CH₃CH₂CHCH₂(ads) on Ir(111) was studied in rev-vdW-DF2, where its shortest C-Ir distance (adsorbate C, surface Ir) equals 2.14 Å and its maximum C–C bond distance in the adsorbate equals 1.53 Å.